{"compound": "ordered Hg0.5Cd0.5Te", "space_group": "I-42d, No. 122", "method": "r²SCAN+rVV10", "ΔE_f [eV atom⁻¹]": -0.33}
{"compound": "Li2BeSiS4", "space_group": "I-4, No. 82", "method": "HSE06 hybrid DFT", "ΔE_f [eV atom⁻¹]": -1.19}
{"compound": "TaMo2S6", "space_group": "P63/mcm", "method": "r2SCAN meta-GGA", "ΔE_f [eV atom⁻¹]": -1.04}
{"compound": "ordered Mg0.5Zn0.5O", "space_group": "Pmc2_1, No. 26", "method": "r2SCAN meta-GGA", "ΔE_f [eV atom⁻¹]": -2.25}
{"compound": "lead rhodium oxide PbRh2O4", "space_group": "Pmmn, No. 59", "method": "r2SCAN meta-GGA", "ΔE_f [eV atom⁻¹]": -0.97}
{"compound": "copper magnesium platinum oxide Cu2MgPtO4", "space_group": "P2/m, No. 10", "method": "r²SCAN+U", "ΔE_f [eV atom⁻¹]": -1.30}
{"compound": "CsGaSb3As", "space_group": "Pnma, No. 62", "method": "r²SCAN+rVV10", "ΔE_f [eV atom⁻¹]": -0.37}
{"compound": "SiSF8", "space_group": "Cmm2, No. 35", "method": "HSE06+D3", "ΔE_f [eV atom⁻¹]": -2.49}